bare Cu2O(111), surface Cu atom (bonded to O, and to C of the adsorbate; 0.7 Å below the adsorbate-free surface's top heavy atom) beside reacted SiMe3Cl (split into C3H9Si (on Cu and O) and Cl (on Cu)), coverage 0.81 per nm² by r²SCAN on r²SCAN+rVV10 geometries (remark: another termination may be more stable; the surface is metastable, as it has a lower form; includes a rearrangement of the slab; other products may be lower) => Bader effective charge of copper in the ground state 0.47 e, final-state Bader charge of Cu, including the core-hole charge 1.01 e
clean Cu(111), surface Cu atom (bonded to 9 Cu, and to Ga of the adsorbate; level with the adsorbate-free surface's top heavy atom; one of 2 alike) beside reacted GaI3 (split into GaI (on Cu) and 2 × I (on Cu)), surface coverage 1.14 nm⁻² by r²SCAN on r²SCAN+rVV10 geometries (remark: other products may be lower) => Bader effective charge of copper in the ground state -0.11 e, final-state Bader charge of Cu, including the core-hole charge 0.38 e